Calculations on Li₂TaSe₂ (No. 115) with PBEsol yield a density of states within about 0.2 eV of the Fermi level of 0.809 states/eV per atom.